First-principles data

With PBE+D3(BJ), we obtain for rhombohedral Cs4NaLiGa2Cl12 (R3m) (remark: doubtful: it includes the strain energy of another functional's geometry) an excess enthalpy over a mechanical mixture of R-3m Cs2LiGaCl6 and R-3m Cs2NaGaCl6 of 0.383 meV per atom.